Computed values

formula  symmetry  functional  mean distance from Nb to its nearest neighbour [Å]
orthorhombic CdNbVO6  No. 38  HSE06  1.774